Simulation summary

Within DFT (r2SCAN), Cd2Mg5S4Se3 (R3m, rhombohedral) is found to have a m_h* (harmonic average over directions) of 0.522 mₑ.
K2Li2HfS4 (C2/m, monoclinic) was studied in hybrid DFT (HSE06) (remark: doubtful), where its m_h* (harmonic average over directions) equals 0.722 mₑ.
Within DFT-PBEsol, Rb2SiH6 (Fm-3m, cubic) is found to have a m_h* (harmonic average over directions) of 1.227 mₑ, a Hill shear modulus of 10.98 GPa, a polycrystalline Young's modulus (Hill) of 27.81 GPa, a c11 of 33.51 GPa and a c12 of 12.97 GPa.
Within DFT (r2SCAN), aluminium nitride (shear strain of +1.5% between the [1-100] and [11-20] directions) is found to have a m_h* (harmonic average over directions) of 0.703 mₑ, a strain energy E_s of 0.988 meV atom⁻¹ and a shear stress component of 2.026 GPa.
Within rev-vdW-DF2, MgPb4S3Se2 (I4/mmm, tetragonal) is found to have a m_h* (harmonic average over directions) of 0.169 mₑ.
CuAgGa2S3Te (Cm, monoclinic) was studied in vdW-DF (remark: doubtful: the gap is so narrow that the bands may be inverted), where its m_h* (harmonic average over directions) equals 0.247 mₑ.
Within DFT (r2SCAN), ordered Ba0.5Sr0.5Cl2 (P4/mmm, tetragonal) ((110) plane strained biaxially by +1.6%) is found to have a m_h* (harmonic average over directions) of 1.149 mₑ, a strain energy E_s of 3.098 meV atom⁻¹ and a ⟨σ_∥⟩ (tension positive) of 1.101 GPa.
SrAl2O4 (P21) (-1% biaxial strain in the (100) plane) was studied in DFT-PBEsol (remark: doubtful), where its m_h* (harmonic average over directions) equals 5.222 mₑ.
C2H8N2 (P21/c, monoclinic) was studied in PBEsol+D3(BJ) (remark: doubtful), where its m_h* (harmonic average over directions) equals 1.520 mₑ.
Within DFT (r2SCAN), Pb2BeCd3Se6 (P3m1) is found to have a m_h* (harmonic average over directions) of 0.424 mₑ.
Within DFT (r2SCAN), Ga3Al2N2P3 (Cm, monoclinic) is found to have a m_h* (harmonic average over directions) of 0.424 mₑ.
Nb3TeI7 (P3m1) (+0.8% uniaxial strain along [11-20]) was studied in r2SCAN+D3(BJ) (remark: doubtful), where its m_h* (harmonic average over directions) equals 2.123 mₑ.